DFT results

HSE06 run on bixbyite yttrium(III) oxide, V_Y-N_O pair, charge +1, spin 1/2, on the Y site with 6 O at a mean 2.28 Å, about C1 symmetry, nucleus: Y with 6 O at 2.22 to 2.43 Å, 3.62 Å from the atom with the most spin (remark: the isotropic part lacks core polarization) finished: isotropic HFCC of ⁸⁹Y = 1.26 MHz, ⁸⁹Y dipolar hyperfine coupling constant T (A∥ = A_iso + 2T) = -0.07 MHz